{"compound": "Si dangling bond (backed by two Si and one O) with added O near the interface of HfO2 on Si(001)", "system": "at a depth of 0.6 Å in Si, measured from interface 2 between its lower (001) face and HfO2", "method": "r2SCAN", "remark": "one site in one model; the site was built around H, so may be tight; a lower structure may be missing; the passivant also bonds to other atoms; not checked against measurements", "binding energy (positive if bound) relative to a free O atom (charge -1 before and after) [eV]": 7.72, "binding energy (positive if bound) relative to a free O atom (Fermi level at the VBM of Si) [eV]": 6.97, "binding energy (positive if bound) relative to a free O atom (Fermi level at mid-gap of Si) [eV]": 7.35, "binding energy (positive if bound) relative to a free O atom (Fermi level at the CBM of Si) [eV]": 7.72}
{"compound": "near-interface Ga dangling bond (three N neighbours) with an extra O, Si3N4 on polar-face GaN", "system": "0.6 Å into the GaN from its (0001) gallium-face interface with Si3N4 (interface 1)", "method": "r2SCAN", "remark": "one site in one model; the site was built around H, so may be tight; a lower structure may be missing; the passivant also bonds to other atoms; the defect moves or rebonds away from this site; not checked against measurements", "binding energy (positive if bound) relative to a free O atom (charge 0 before and after) [eV]": 5.93, "binding energy (positive if bound) relative to a free O atom (charge -1 before and after) [eV]": 8.25, "binding energy (positive if bound) relative to a free O atom (Fermi level at the VBM of GaN) [eV]": 4.06, "binding energy (positive if bound) relative to a free O atom (Fermi level at mid-gap of GaN) [eV]": 6.25, "binding energy (positive if bound) relative to a free O atom (Fermi level at the CBM of GaN) [eV]": 8.12}